Q: What does GGA-PBEsol give for Cs3KRb2O6 (Imm2) (+1.2% (001) biaxial strain)?
A: The volume is 23.7 Å³/atom.